Compound & Space group & Method & Bulk modulus B [GPa] \\
\hline
Cd2HgSSe2 & P3m1 & N12 & 51 \\